PBE0@PBE gives an ultrathin sheet of monoclinic Ge$_2$SeTe (space group No. 11) (1 layer) a theoretical minimum direct band gap of 1.657 eV. PET-OMat-S (machine-learned potential) predicts that a neutral N vacancy (next to 2 Ge and 1 Si) in GeSiN2O (space group Cm) (30-atom cell, from the pure elements) has an E$_f$ of 3.46 eV.